Crystal, Symmetry, Theory, Remark, Energy of formation [eV per atom], measured
Ge4Si, "R3m, #160", optB88-vdW, -, 0.02, -
Sr2PtGe, "Amm2, #38", DFT-PBEsol, -, -0.72, -
Al2B2N2SbAs, "Cm, #8", PET-OMat-S (machine-learned potential), -, -0.35, -
YPdSn, P-62m, MS1, doubtful: it includes the strain energy of another functional's geometry, -1.07, -
Mg2Zn2S3Te, "R3m, #160", SOGGA, -, -0.82, -
Pb2FeNbO6, P4/mmm, hybrid DFT (HSE06), -, -1.81, -
Cr2FePd2, Cmcm, MACE-MPA-0 (machine-learned potential), doubtful: it relaxed to a cell whose proportions differ from the given one's by over 8%, 0.08, -
TiRh4, "I4/mmm, #139", MS-B86bl, -, -0.28, -
CaAg2In, "Fm-3m, #225", PET-OMAD-S (machine-learned potential), -, -0.32, -
TiRhAg2, "I4/mmm, #139", hybrid DFT (HSE06), -, -0.21, -
Rb2NaAlF6, "P-3m1, #164", hybrid DFT (HSE06), -, -3.25, -
TaRh3, "P6_3/mmc, #194", DFT (LDA), -, -0.60, -
SrMgSe4, "I222, #23", DFT-PBEsol, -, -1.03, -
MgZn2As2, "P-3m1, #164", DFT (r2SCAN), -, -0.44, -
Sn2GeSi, "P3m1, #156", optB88-vdW, doubtful: it includes the strain energy of another functional's geometry, 0.14, -
Cs4Hg2PAs, "P-6m2, #187", DFT-PBEsol, -, -0.18, -
Fe2Pt, "Cmmm, #65", WC, doubtful: it includes the strain energy of another functional's geometry, -0.11, -
hafnium monosilicide, "P6_3/mmc, #194", SevenNet-l3i5 (machine-learned potential), -, -0.03, "HfSi (Pnma): formation enthalpy = -34 kcal/mol (298 K, listed as formation energy)"
Ba2Co3IrAs4, "C222, #21", DFT (r2SCAN), -, -0.68, -
PbBi2S4, "R-3m, #166", mBEEF, doubtful: it includes the strain energy of another functional's geometry, -0.38, -
Ta2Ge, "I4/mmm, #139", SOGGA, -, -0.24, -
Ba3SrHf2Se4S4, "P1, #1", TPSS, doubtful: it includes the strain energy of another functional's geometry, -1.86, -
SrZrTeO6, "P312, #149", RPA@r2SCAN, -, -2.54, -
CaPd2Sn, "R-3m, #166", hybrid DFT (HSE06), -, -0.86, -
K4H4Te3S, "P1, #1", DFT-PBEsol, -, -0.55, -
Na2YAsO4, P2/m, r2SCAN+D3(BJ), -, -2.15, -
Co2Al2Ge, "P-3m1, #164", SevenNet-0 (machine-learned potential), -, -0.47, -
Sc4TiO4, I4/m, DFT-PBEsol, -, -2.67, -
Sc4InSiC2, "P-6m2, #187", DFT (r2SCAN), -, -0.70, -
Hf2Si2TeSe, "P4mm, #99", PET-MAD-S 1.6 (machine-learned potential), -, -0.94, -
InAlSe2, "C2/m, #12", vdW-DF3-opt1, doubtful: it includes the strain energy of another functional's geometry, -0.63, -
YPt4Ag, "F-43m, #216", DFT-PBEsol, -, -0.70, -